ωB97X-D3(BJ) run on reactant complex of the gas-phase oxidative addition Ir(acac)(CO) + HCl → IrH(acac)Cl(CO), singlet; acac: acetylacetonate finished: Cl-H distance (bond that the reaction breaks) = 1.30 Å, Cl-H Mayer bond order (bond that the reaction breaks) = 0.93, Ir-Cl distance (bond that the reaction forms) = 2.36 Å, Ir-Cl Mayer bond order (bond that the reaction forms) = 0.50, Ir-H distance (bond that the reaction forms) = 2.75 Å, Ir-H Mayer bond order (bond that the reaction forms) = 0.00
ωB97X-D3(BJ) run on oxidative addition reaction Ru(CO)₃ + HCl → RuHCl(CO)₃ in the gas phase finished: Cl-H distance (broken bond, in the product) = 3.14 Å, Cl-H Mayer bond order (broken bond, in the product) = 0.00, Ru-Cl distance (new bond in the product) = 2.33 Å, Ru-Cl Mayer bond order (new bond in the product) = 0.82, Ru-H distance (new bond in the product) = 1.54 Å, Ru-H Mayer bond order (new bond in the product) = 0.92
ωB97X-D3(BJ) run on the transition state of the gas-phase oxidative addition Co(CH2CHCH2)(CO)2 + HCl → CoH(CH2CHCH2)Cl(CO)2, singlet path finished: Cl-H distance (breaking bond) = 1.57 Å, Cl-H Mayer bond order (breaking bond) = 0.43, Co-Cl distance (forming bond) = 2.32 Å, Co-Cl Mayer bond order (forming bond) = 0.60, Co-H distance (forming bond) = 1.54 Å, Co-H Mayer bond order (forming bond) = 0.45
ωB97X-D3(BJ) run on the reactant complex of the gas-phase oxidative addition Pt(CH3)2 + HCl → PtH(CH3)2Cl, singlet finished: Cl-H distance (bond that the reaction breaks) = 1.29 Å, Cl-H Mayer bond order (bond that the reaction breaks) = 0.95, Pt-Cl distance (bond that the reaction forms) = 2.51 Å, Pt-Cl Mayer bond order (bond that the reaction forms) = 0.30, Pt-H distance (bond that the reaction forms) = 3.02 Å, Pt-H Mayer bond order (bond that the reaction forms) = 0.00
ωB97X-D3(BJ) run on gas-phase oxidative addition Ru(cymene) + HCl → RuH(cymene)Cl, cymene: p-cymene finished: Cl-H distance (broken bond, in the product) = 2.75 Å, Cl-H Mayer bond order (broken bond, in the product) = 0.00, Ru-Cl distance (new bond in the product) = 2.28 Å, Ru-Cl Mayer bond order (new bond in the product) = 0.88, Ru-H distance (new bond in the product) = 1.60 Å, Ru-H Mayer bond order (new bond in the product) = 0.93
ωB97X-D3(BJ) run on the transition state of the gas-phase oxidative addition MoI4 + HCl → MoHClI4, singlet path finished: Cl-H distance (breaking bond) = 1.69 Å, Cl-H Mayer bond order (breaking bond) = 0.27, Mo-Cl distance (forming bond) = 2.47 Å, Mo-Cl Mayer bond order (forming bond) = 0.80, Mo-H distance (forming bond) = 1.67 Å, Mo-H Mayer bond order (forming bond) = 0.60
ωB97X-D3(BJ) run on oxidative addition reaction Ru(CO)₄ + HCl → RuHCl(CO)₄ in the gas phase finished: Cl-H distance (broken bond, in the product) = 2.83 Å, Cl-H Mayer bond order (broken bond, in the product) = 0.00, Ru-Cl distance (new bond in the product) = 2.40 Å, Ru-Cl Mayer bond order (new bond in the product) = 0.81, Ru-H distance (new bond in the product) = 1.61 Å, Ru-H Mayer bond order (new bond in the product) = 0.84
ωB97X-D3(BJ) run on gas-phase oxidative addition Ru(CH3)Cp(CO) + HCl → RuH(CH3)CpCl(CO) (remark: a species has a lower, rearranged form) finished: Cl-H distance (broken bond, in the product) = 2.41 Å, Cl-H Mayer bond order (broken bond, in the product) = 0.00, Ru-Cl distance (new bond in the product) = 2.37 Å, Ru-Cl Mayer bond order (new bond in the product) = 0.86, Ru-H distance (new bond in the product) = 1.57 Å, Ru-H Mayer bond order (new bond in the product) = 0.77
ωB97X-D3(BJ) run on reactant complex for gas-phase oxidative addition of HCl to Ru(CH₂CHCHCH₂)(CO)₂ to give RuH(CH₂CHCHCH₂)Cl(CO)₂, singlet state finished: Cl-H distance (bond that the reaction breaks) = 1.28 Å, Cl-H Mayer bond order (bond that the reaction breaks) = 0.95, Ru-Cl distance (bond that the reaction forms) = 2.56 Å, Ru-Cl Mayer bond order (bond that the reaction forms) = 0.34, Ru-H distance (bond that the reaction forms) = 3.09 Å, Ru-H Mayer bond order (bond that the reaction forms) = 0.00
ωB97X-D3(BJ) run on the gas-phase oxidative addition Rh(MeCp) + HCl → RhH(MeCp)Cl finished: Cl-H distance (broken bond, in the product) = 2.67 Å, Cl-H Mayer bond order (broken bond, in the product) = 0.03, Rh-Cl distance (new bond in the product) = 2.26 Å, Rh-Cl Mayer bond order (new bond in the product) = 0.87, Rh-H distance (new bond in the product) = 1.55 Å, Rh-H Mayer bond order (new bond in the product) = 0.91
ωB97X-D3(BJ) run on oxidative addition reaction RhH(CO)₃ + HCl → RhH₂Cl(CO)₃ in the gas phase finished: Cl-H distance (broken bond, in the product) = 2.92 Å, Cl-H Mayer bond order (broken bond, in the product) = 0.00, Rh-Cl distance (new bond in the product) = 2.42 Å, Rh-Cl Mayer bond order (new bond in the product) = 0.83, Rh-H distance (new bond in the product) = 1.56 Å, Rh-H Mayer bond order (new bond in the product) = 0.82
ωB97X-D3(BJ) run on abstraction reaction SiH₃N(CH₃)₂ + Cl → SiH₃N(CH₂)(CH₃) + HCl in the gas phase finished: Cl-H distance (new bond in the second product) = 1.28 Å, Cl-H Mayer bond order (new bond in the second product) = 0.99, Hirshfeld charge on the Cl in the second product = -0.13 e
ωB97X-D3(BJ) run on oxidative addition reaction RhCl(PF₃)₂ + HCl → RhHCl₂(PF₃)₂ in the gas phase finished: Cl-H distance (broken bond, in the product) = 3.01 Å, Cl-H Mayer bond order (broken bond, in the product) = 0.00, Rh-Cl distance (new bond in the product) = 2.31 Å, Rh-Cl Mayer bond order (new bond in the product) = 0.81, Rh-H distance (new bond in the product) = 1.50 Å, Rh-H Mayer bond order (new bond in the product) = 0.91
ωB97X-D3(BJ) run on transition state of the gas-phase oxidative addition Mo(CH2CHCH2)Cp(CO) + HCl → MoH(CH2CHCH2)CpCl(CO), reaction path with spin multiplicity 1 finished: Cl-H distance (breaking bond) = 1.30 Å, Cl-H Mayer bond order (breaking bond) = 0.89, Mo-Cl distance (forming bond) = 2.68 Å, Mo-Cl Mayer bond order (forming bond) = 0.38, Mo-H distance (forming bond) = 2.53 Å, Mo-H Mayer bond order (forming bond) = 0.06
ωB97X-D3(BJ) run on reactant complex of the gas-phase oxidative addition Ru(C2H5)Cp(CO) + HCl → RuH(C2H5)CpCl(CO), singlet state finished: Cl-H distance (bond that the reaction breaks) = 1.31 Å, Cl-H Mayer bond order (bond that the reaction breaks) = 0.89, Ru-Cl distance (bond that the reaction forms) = 3.79 Å, Ru-Cl Mayer bond order (bond that the reaction forms) = 0.04, Ru-H distance (bond that the reaction forms) = 2.50 Å, Ru-H Mayer bond order (bond that the reaction forms) = 0.05
ωB97X-D3(BJ) run on transition state of the gas-phase oxidative addition Ir(acac)(CO)2 + HCl → IrH(acac)Cl(CO)2, singlet path; acac: acetylacetonate finished: Cl-H distance (breaking bond) = 1.72 Å, Cl-H Mayer bond order (breaking bond) = 0.36, Ir-Cl distance (forming bond) = 2.61 Å, Ir-Cl Mayer bond order (forming bond) = 0.45, Ir-H distance (forming bond) = 1.62 Å, Ir-H Mayer bond order (forming bond) = 0.60